{"formula": "K₂S(331) surface", "sg": "Fm3̄m", "xc": "r2SCAN+rVV10", "E_surf [J/m2]": 0.33}
{"formula": "NaCu₃F₇", "sg": "C2/c", "xc": "r2SCAN+U+rVV10", "bulk modulus K [GPa]": 78}